Calculated properties

Within hybrid DFT (HSE06), monoclinic Nb2WTiO8 [Pm, monoclinic] is found to have a theoretical E$_{gap}$ of 0.0 eV.

Within DFT (LDA), PtAu [P-6m2] is found to have a theoretical E$_{gap}$ of 0.0 eV. Experimentally, Au0.5Pt0.5 (alloy) has a band gap of 0 eV (metallic, no gap).